{"compound": "Mg1 O1", "space_group": "Fm3̄m", "system": "(F_O–N_O) defect complex, charge +1, spin 1/2, about C2 symmetry, nucleus: Mg with 4 O at 2.02 to 2.10 Å, 1 N at 2.10 Å and 1 F at 2.25 Å, 2.1 Å from the atom with the most spin, mean of 2 alike", "method": "DD-PBE0 on HSE06 geometries", "remark": "the isotropic part lacks core polarization", "isotropic part of the ²⁵Mg hyperfine tensor [MHz]": 3.02, "anisotropic ²⁵Mg hyperfine coupling constant b (A∥ = a + 2b) [MHz]": -0.38}